Simulation summary

Compound & Symmetry & System & Functional & Remark & Result \\
\hline
Rb2NaCoF6 & Fm-3m & bands: r2scan & constrained RPA (on r2SCAN's bands without spin) & - & cRPA Hubbard U for the frontier d bands 6.6 eV; JH (cRPA, frontier d bands) 0.52 eV; U/W for the frontier d manifold in the constrained random-phase approximation 2.38 \\
Pt2CoFe & Imm2 & - & r2SCAN+rVV10 & - & magnetic moment per atom 1.48 μB/atom \\
Sn2Nb3 & R-3m & - & DFT-r2SCAN & - & ΔEf -0.08 eV atom⁻¹ \\
VNbF6 & Fm-3m & - & r2SCAN+U & - & maximum atomic magnetic moment μ_max 2.18 Bohr magnetons; volume magnetization μ0M 0.00 T \\
Bi2MgLa2I2 & R-3m & - & r2SCAN+rVV10 & - & V/N 37.1 Å3/atom \\
Rb2Zr(BO3)2 & R-3m & - & r2SCAN+rVV10 & - & calculated energy band gap 4.06 eV \\
rubidium auride & Pm-3n & - & DFT-PBE & - & magnetic moment per atom 0.00 μB/atom \\
ZnLuKSe3 & Cmcm & - & DFT-HSE06 & - & calculated lowest direct bandgap 3.13 eV \\
BiLaBa2O6 & I4/m & - & DFT-HSE06 & - & ΔEf -2.39 eV atom⁻¹ \\
NiAs-type magnesium polonide & P6_3/mmc & - & DFT-r2SCAN & - & V/N 28.9 Å3/atom \\
DyScS3 & R32 & - & DFT-HSE06 & 4f levels left out & calculated energy band gap 2.86 eV \\
WFePb2O6 & P2_1/c & - & r2SCAN+rVV10 & - & maximum atomic magnetic moment μ_max 3.60 Bohr magnetons; volume magnetization μ0M 0.37 T; absolute value of the spin polarization at EF 100 %; magnetic energy difference ΔE = E_other − EFM (lowest-energy other order) 18 meV per magnetic atom \\
Cs3AgSn4 & Pmmn & - & DFT-PBE & - & magnetic moment per atom 0.00 μB/atom \\
VTa3O6 & P-1 & - & DFT-PBE & - & magnetic moment per atom 0.00 μB/atom \\
BaSi3P2Se4 & C2/c & - & r2SCAN+rVV10 & - & ΔEf -0.79 eV atom⁻¹ \\
ZrOS & R-3m & - & r2SCAN+rVV10 & - & ΔEf -2.77 eV atom⁻¹ \\